Computed values

At the DFT (PBEsol) level, the band of the O-H stretch of OH bonded to Mo and two Zr (one mode per cell) at the reacting site after the step O-H* + MoO2Cl2 → O-MoO2Cl* + HCl on hydroxylated (001) surface of monoclinic ZrO₂ with 7.5 bridging OH groups per nm² (cell area 1.1 nm²) (remark: the product may have lower forms) shows an average length of the bonds undergoing the stretching vibration of 0.976 Å.
At the r²SCAN+rVV10 level, the band of the Hf-O stretch of O bonded to Hf and two Ru (one mode per cell) at the reacting site after the step HfCl4 → HfCl3* + Cl* on Ru(0001) with a (2×2) O adlayer at quarter-monolayer coverage in hcp hollows (cell area 1.0 nm²) (remark: the product may have lower forms) shows an average length of the bonds undergoing the stretching vibration of 1.937 Å and a Cartesian force constant of the bonded pair projected onto the bond axis of 18.8 eV/Å².